RPBE run on rhombohedral LN (R3c), LiNbO₃-type, equal tensile stress in all directions (remark: past the first instability in r2SCAN) finished: hydrostatic tensile stress (at 4% mean linear strain) = 5.56 GPa